We ran DD-PBE0 on HSE06 geometries on substitutional carbon next to interstitial cobalt (C_Si–Co_i) in diamond cubic silicon (charge 0, spin 1/2, about C2v symmetry, nucleus: Si with 4 Si at 2.35 to 2.36 Å, 4.56 Å from the atom with the most spin, mean of 4 alike) and found that its net spin on the atom (in its Voronoi cell) is 0.010 electrons.

We ran PBEsol on HSE06 geometries on interstitial titanium (Ti_i) in 4H-silicon carbide (4H polytype, charge +2, spin 1, about C3v symmetry, nucleus: Si with 4 C at 1.84 to 1.97 Å and 1 Ti at 2.52 Å, 2.52 Å from the atom with the most spin, mean of 3 alike) and found that its net spin on the atom (in its Voronoi cell) is 0.034 electrons.